formula, space group, method, remark, formation enthalpy [eV/atom]
ZrNiCuIn, F4̄3m, SCAN+rVV10, -, -0.43
Pt₂CdZn, P4/mmm, MACE-MPA-0 (machine-learned potential), -, -0.45
ZrPtZnIn, F4̄3m, HSE06, doubtful: it includes the strain energy of another functional's geometry, -0.67
Ca₄Sn₃As₅, Cm, r2SCAN, -, -0.69
Hg8SeTe7, P-4m2, PBEsol, -, -0.15
MgZn₅Se₆, Cm, WC, -, -0.71
La₃In₂Ga, P3̄m1, PBEsol, -, -0.52
Sc₅C, R3̄m, SG4, -, -0.20
Cd₄Hg₂SSe₅, P3m1, rev-vdW-DF2, doubtful: it includes the strain energy of another functional's geometry, -0.43
KAgCdSeS, P1̄, HSE06, -, -0.77
TiPd₅Si₄, P4/mmm, BEEF-vdW, -, -0.29
Mg₄Pt₃AuGa₂, C2, r2SCAN, -, -0.74